First-principles data

Compound & Space group & System & Method & ¹³C hyperfine tensor eigenvalue with the smallest absolute value [MHz] & Principal ¹³C hyperfine coupling constant of intermediate magnitude [MHz] & ¹³C hyperfine tensor eigenvalue with the largest absolute value [MHz] & Core-polarization correction to the ¹³C Fermi-contact hyperfine coupling [MHz] \\
\hline
3C-SiC & F-43m, No. 216 & cobalt replacing silicon, 3C polytype, charge 0, spin 1/2, about Cs symmetry, nucleus: C with 3 Si at 1.87 to 1.90 Å and 1 Co at 1.93 Å, 1.93 Å from the atom with the most spin, mean of 2 alike & HSE & -23.9 & -31.6 & -73.4 & 19.4 \\